Simulation summary

TPSS gives a free-standing 2D crystal of ordered PtS0.5Se1.5 (remark: doubtful) an ionisation energy of 6.00 eV. PBEsol predicts that a titanium orthosilicate(110) slab (Imm2) (9.7 Å film) has an ionisation energy of 6.23 eV. PW91 predicts that a free-standing 2D crystal of carbon (R-3m) (2 layers) has an ionisation energy of 4.31 eV. When C (graphene, P6/mmm) is measured, the ionisation energy is 4.6 eV (monolayer). PBE gives a Cd3S2Se(11-20) slab (P3m1) (4.3 Å film) an ionisation energy of 5.91 eV. rev-vdW-DF2 predicts that a sheet of CrPS4 (C2/m) (2 layers) has an ionisation energy of 5.84 eV. r2SCAN+D4 predicts that a free-standing 2D crystal of BiSbSeTe2 (C2/m) (1 layer) has an ionisation energy of 5.30 eV. PBEsol predicts that an ordered AlP0.5As0.5(11-20) slab (R3m) (5.9 Å film) has an ionisation energy of 5.46 eV. HSE06@PBE predicts that a lutetium fluoride(10-10) slab (P-3m1) (16.5 Å film) has an ionisation energy of 11.41 eV. LDA gives a t-zirconia(100) slab (5.4 Å film) an ionisation energy of 5.06 eV. PBE+D3(BJ) gives a free-standing 2D crystal of 1T-hafnium disulfide (P-3m1) (3 layers) an ionisation energy of 6.32 eV. r2SCAN+D3(BJ)-ATM predicts that a (001) film of ZrSiO4 (about 13 Å thick) has an ionisation energy of 7.74 eV. LDA gives a free-standing 2D crystal of boron nitride (P-6m2) (4 layers) (remark: doubtful) an ionisation energy of 6.22 eV.